Calculated properties

formula & symmetry & system & method & remark & formation energy E_f [eV] \\
\hline
cubic TaCo4Cu & F-43m & neutral vacant Co site (Vac_Co), vs. pure elements, 24 atoms/cell & PET-OMat-S (machine-learned potential) & - & 1.2 \\
trigonal Mo2Zn9Al3 & P-3m1 & neutral vacant Zn site (Vac_Zn) (next to 2 Mo and 8 Zn), vs. pure elements, 42 atoms/cell & DFT-PBEsol & - & 1.2 \\
Na2LiTaS4 & P-42m & neutral Ta-on-Li antisite, 32-atom cell, from the pure elements & DFT (LDA) & doubtful: it includes the strain energy of another functional's geometry & 2.4 \\
monoclinic Mg3Sn5O8 & Pm & neutral antisite Sn on the Mg sublattice (Sn_Mg) (site 2 of 3), vs. pure elements, 32 atoms/cell & PBEsol+D3(BJ) & doubtful: it includes the strain energy of another functional's geometry & 4.0 \\
trigonal Y3PtPd2Sn3 & P31m & neutral antisite Pt on the Pd sublattice (Pt_Pd), vs. pure elements, 27 atoms/cell & vdW-DF2 & doubtful: it includes the strain energy of another functional's geometry & -0.6 \\
trigonal Al6P2AsSb3 & P3m1 & neutral vacant P site (Vac_P) (site 2 of 2), vs. pure elements, 48 atoms/cell & DFT-HSE06 & doubtful: it includes the strain energy of another functional's geometry & 4.1 \\
Fe4Co2PtNi & P4/mmm & neutral Fe-on-Co antisite, 32-atom cell, from the pure elements & MACE-MPA-0 (machine-learned potential) & - & 0.1 \\
Mg7Zn & P-6m2 & neutral Zn vacancy, 48-atom cell, Zn-rich & DFT-r2SCAN & doubtful & 1.0 \\